Compound & Space group & Theory & Lowest optical phonon at the zone centre (negative if imaginary) [cm⁻¹] \\
\hline
HfZr2CN2 & P3m1 & MACE-MPA-0 (machine-learned potential) & 106.5 \\